First-principles data

1. BaFe(BO3)2 (P-1): r2SCAN+U shifted to the HSE06 gap refractive index n (λ = 589 nm) 1.76
2. C4H4CoN2O10V4 (P2_1/m): r2SCAN+rVV10 shifted to the HSE06 gap refractive index n (λ = 589 nm) 2.61
3. AuV2O6 (Ibam): r2SCAN+U shifted to the HSE06 gap refractive index n (λ = 589 nm) 1.95
4. thallium hexachloroosmate (C2/m): r2SCAN+rVV10 shifted to the HSE06 gap n (E ∥ b, λ = 589 nm) 2.27, refractive index at 589 nm for light polarized at 4° to a 2.43
5. CuPdF5 (Immm): r2SCAN shifted to the HSE06 gap refractive index n (λ = 589 nm) 1.85
6. C30H30N6O4 (P-1): r2SCAN+rVV10 shifted to the HSE06 gap refractive index n (λ = 589 nm) 1.21
7. Rb4RuO5 (C2): r2SCAN shifted to the HSE06 gap principal refractive index at 589 nm (5° from b) 1.88, refractive index at 589 nm for light polarized at 59° to a 1.91, refractive index at 20° from [001] at a wavelength of 589 nm 2.11
8. NiFeTeO6 (P4_2nm): r2SCAN+U shifted to the HSE06 gap refractive index n (λ = 589 nm) 0.90
9. CsAt2 (I4/mmm): r2SCAN+rVV10 shifted to the HSE06 gap refractive index n (λ = 589 nm) 3.52
10. AgSeCl4 (C2/c): r2SCAN+rVV10 shifted to the HSE06 gap refractive index n (λ = 589 nm) 1.69
11. SrMoSiO5 (C2/c): r2SCAN+U shifted to the HSE06 gap refractive index n (λ = 589 nm) 1.53
12. BaBiF6 (P4_2/mcm): r2SCAN shifted to the HSE06 gap refractive index perpendicular to the c axis at 589 nm 1.21, refractive index n_c at 589 nm 1.61
13. KRuHCl6 (P-1): r2SCAN+rVV10 shifted to the HSE06 gap refractive index n (λ = 589 nm) 1.83, optical absorption coefficient for vertical transitions at a wavelength of 589 nm 5.5 per μm
14. Y2CoFeO6 (C2/m): r2SCAN+U shifted to the HSE06 gap principal refractive index at 589 nm approximately along b* 2.37, RI at 589 nm (almost normal to the bc plane) 2.39, refractive index at 6° from [001] at a wavelength of 589 nm 2.43
15. Li3Ru2O6 (C2/m): r2SCAN shifted to the HSE06 gap refractive index n (λ = 589 nm) 2.18
16. Tl2CoBr2F2 (C2/m): r2SCAN+U+rVV10 shifted to the HSE06 gap refractive index at 48° from [001] at a wavelength of 589 nm 2.06, n (E ∥ b, λ = 589 nm) 2.08, refractive index at 589 nm for light polarized at 15° to a 2.12
17. Ca2TiMoO6 (P-1): r2SCAN+U shifted to the HSE06 gap refractive index n (λ = 589 nm) 2.04
18. NaHfCl14 (P1): r2SCAN+rVV10 shifted to the HSE06 gap refractive index n (λ = 589 nm) 1.68
19. Rb2CaPd3F12 (P-1): r2SCAN shifted to the HSE06 gap RI at 589 nm (almost normal to the bc plane) 1.69, refractive index at 29° from [001] at a wavelength of 589 nm 1.81, principal refractive index at 589 nm (56° from b) 1.89
20. Cs4PtP2 (R-3m): r2SCAN+rVV10 shifted to the HSE06 gap refractive index n (λ = 589 nm) 2.96
21. Na3CoF7 (Cm): r2SCAN+U shifted to the HSE06 gap refractive index n (λ = 589 nm) 2.47, optical absorption coefficient for vertical transitions at a wavelength of 589 nm 7.4 per μm
22. Ba2TiO3F (P4/nmm): r2SCAN+U shifted to the HSE06 gap refractive index perpendicular to the c axis at 589 nm 2.10, refractive index n_c at 589 nm 2.20
23. Cs2Ag(CO3)2 (C2/m): r2SCAN shifted to the HSE06 gap refractive index n (λ = 589 nm) 1.57
24. BaBiTe2F (P4/nmm): r2SCAN shifted to the HSE06 gap with spin–orbit coupling refractive index n (λ = 589 nm) 2.09
25. KPtH2Cl8 (P-1): r2SCAN+rVV10 shifted to the HSE06 gap refractive index n (λ = 589 nm) 1.82
26. Na4OsO5 (I4): r2SCAN shifted to the HSE06 gap refractive index n (λ = 589 nm) 0.36
27. Cs3CePu2Se6 (C2/m): r2SCAN+rVV10 shifted to the HSE06 gap n(589 nm) nearly ⊥ ab 2.10, refractive index at 589 nm for light polarized at 5° to a 2.27, n (E ∥ b, λ = 589 nm) 2.29
28. CsKAs2P (Fmmm): r2SCAN+rVV10 shifted to the HSE06 gap refractive index n (λ = 589 nm) 1.79
29. KNa(O2)2 (P2/c): r2SCAN shifted to the HSE06 gap refractive index at 55° from [001] at a wavelength of 589 nm 1.57, n (E ∥ b, λ = 589 nm) 1.62, refractive index at 589 nm for light polarized at 28° to a 1.80
30. Sr2N2Cl (C2/c): r2SCAN shifted to the HSE06 gap refractive index n (λ = 589 nm) 1.99
31. MgCoSi2O6 (C2/c): r2SCAN+U shifted to the HSE06 gap refractive index at 589 nm for light polarized at 24° to a 1.71, refractive index at 36° from [001] at a wavelength of 589 nm 1.73, n (E ∥ b, λ = 589 nm) 1.73
32. K4W2OCl10 (I4/mmm): r2SCAN+U+rVV10 shifted to the HSE06 gap refractive index n (λ = 589 nm) 1.61